Computed values

reaction Ir(MeCp)(chd)* → Ir(chd)* + (MeCp)* on Ir(211) precovered with 7.7 NH per nm², 1.82 nm² cell, chd: 1,3-cyclohexadiene
functional: harmonic transition-state theory on RPBE//rev-vdW-DF2
remark: an adsorbate's ring lies on the surface, and has nearly left its metal; the barrier may be far too high, as the path may not begin at the reactant's lowest pose; may be too fast, as any rise to the separated fragments isn't counted; the reactant is unbound in this method, so this means little
log10(k_f/s⁻¹) at 200 °C: 0.4
log10(k_f/s⁻¹) at 300 °C: 2.6
log10(k_f/s⁻¹) at 400 °C: 4.1

SiHCH3* → CH3* + SiH* on the Ni/Si-terminated NiSi(010) surface (b < a < c)
functional: harmonic transition-state theory on r2SCAN+rVV10//rev-vdW-DF2
remark: the same calculation in rev-vdW-DF2 missed its lab check on barriers
log10(k_f/s⁻¹) at 200 °C: 3.2
log10(k_f/s⁻¹) at 300 °C: 4.9
log10(k_f/s⁻¹) at 400 °C: 6.0
log10 of the reverse rate constant in s⁻¹ at 300 °C, per site at unit coverages: 4.5

the reaction AlH2(EtCp)* → AlH2* + (EtCp)* on Al/Ru-terminated RuAl(110)
functional: harmonic transition-state theory on optB88-vdW//rev-vdW-DF2
remark: the same calculation in rev-vdW-DF2 missed its lab check on barriers; an adsorbate's ring lies on the surface, and has nearly left its metal; close to its periodic image, so may depend on the cell's size; the barrier may be too low, as DFT didn't follow the whole path
log10(k_f/s⁻¹) at 200 °C: -0.3
log10(k_f/s⁻¹) at 300 °C: 2.1
log10(k_f/s⁻¹) at 400 °C: 3.8

dissociation of adsorbed CH3C(CH2)N into adsorbed CH3CN and CH2 on Si-terminated CoSi2(111) with 2.7 preadsorbed Co atoms per nm², 1.12 nm² cell
functional: harmonic transition-state theory on RPBE//rev-vdW-DF2
log10(k_f/s⁻¹) at 200 °C: 1.4
log10(k_f/s⁻¹) at 300 °C: 3.5
log10(k_f/s⁻¹) at 400 °C: 5.0
log10 of the reverse rate constant in s⁻¹ at 300 °C, per site at unit coverages: 7.0

HfSi(210) surface reaction CH3CH2CH2C* → CH3CH2CHC* + H* (Si-terminated slab, cell edges b < c < a)
functional: harmonic transition-state theory on r2SCAN+rVV10//rev-vdW-DF2
remark: the same calculation in rev-vdW-DF2 missed its lab check on barriers
log10(k_f/s⁻¹) at 200 °C: 7.8
log10(k_f/s⁻¹) at 300 °C: 8.8
log10(k_f/s⁻¹) at 400 °C: 9.4
log10 of the reverse rate constant in s⁻¹ at 300 °C, per site at unit coverages: 9.4

reaction Ni(CO)* → Ni* + CO* on Ni-terminated δ-Ni2Si(100) (axes b < a < c) precovered with 15.3 Si per nm², 1.05 nm² cell
functional: harmonic transition-state theory on rev-vdW-DF2
remark: this method missed its lab check on clean surfaces' barriers; the barrier may be far too high, as the path may not begin at the reactant's lowest pose
log10(k_f/s⁻¹) at 200 °C: 3.2
log10(k_f/s⁻¹) at 300 °C: 4.8
log10(k_f/s⁻¹) at 400 °C: 6.0

reaction Al(CH3CH(CH2)CH3)(Cp)* → Al(Cp)* + CH3CH(CH2)CH3* on Al/Cu-terminated η2-CuAl(001) (axes b < c < a)
functional: harmonic transition-state theory on RPBE//rev-vdW-DF2
log10(k_f/s⁻¹) at 200 °C: 8.8
log10(k_f/s⁻¹) at 300 °C: 9.5
log10(k_f/s⁻¹) at 400 °C: 10.0
log10 of the reverse rate constant in s⁻¹ at 300 °C, per site at unit coverages: 4.1

the reaction Al(CH3)2Cl* → Al(CH3)Cl* + CH3* on Al/Sc-terminated Al3Sc(111) precovered with 7.7 Br per nm², 1.16 nm² cell
functional: harmonic transition-state theory on RPBE//rev-vdW-DF2
remark: may be too fast, as any rise to the separated fragments isn't counted; the reactant is unbound in this method, so this means little
log10(k_f/s⁻¹) at 200 °C: -21.3
log10(k_f/s⁻¹) at 300 °C: -15.8
log10(k_f/s⁻¹) at 400 °C: -11.9

reaction Rh(Me-amd)(CO)2* → Rh(Me-amd)(CO)* + CO* on Rh(111) precovered with 10.2 Si per nm², 1.57 nm² cell, Me-amd: N,N'-dimethylacetamidinate
functional: harmonic transition-state theory on rev-vdW-DF2
remark: this method missed its lab check on clean surfaces' barriers; the surface itself rearranges; the barrier may be too high, as the path starts above the reactants' lowest state; may be too fast, as any rise to the separated fragments isn't counted
log10(k_f/s⁻¹) at 200 °C: 2.7
log10(k_f/s⁻¹) at 300 °C: 4.4
log10(k_f/s⁻¹) at 400 °C: 5.6

elementary step Ti(NH2)(HI)I2* → Ti(NH2)I2* + HI* on TiN(100) with mixed N/Ti termination
functional: harmonic transition-state theory on RPBE//rev-vdW-DF2
remark: a bond is so stretched that an adsorbate may be little more than its pieces; no saddle was found on the path
log10(k_f/s⁻¹) at 200 °C: 13.0
log10(k_f/s⁻¹) at 300 °C: 13.1
log10(k_f/s⁻¹) at 400 °C: 13.1

N2H4* dissociation to 2 NH2* on Mo(110) with 2.3 ethylcyclopentadienyl (EtCp) per nm², 1.75 nm² cell
functional: harmonic transition-state theory on optB88-vdW//rev-vdW-DF2
remark: the same calculation in rev-vdW-DF2 missed its lab check on clean surfaces' barriers
log10(k_f/s⁻¹) at 200 °C: 11.3
log10(k_f/s⁻¹) at 300 °C: 11.6
log10(k_f/s⁻¹) at 400 °C: 11.9
log10 of the reverse rate constant in s⁻¹ at 300 °C, per site at unit coverages: -14.4

adsorbed SiHCl3 → adsorbed SiCl3 + adsorbed H on Co/Si-terminated CoSi(100) bearing 2.6 acac ligands per nm², 1.56 nm² cell, acac: acetylacetonate
functional: harmonic transition-state theory on optB88-vdW//rev-vdW-DF2
remark: the same calculation in rev-vdW-DF2 missed its lab check on clean surfaces' barriers; a lower path may have been missed; DFT didn't follow the whole path; may be too fast, as any rise to the separated fragments isn't counted
log10(k_f/s⁻¹) at 200 °C: 1.9
log10(k_f/s⁻¹) at 300 °C: 3.5
log10(k_f/s⁻¹) at 400 °C: 4.7
log₁₀ of the reaction probability per gas-surface collision at 300 °C, without blocking by the layer: -6.8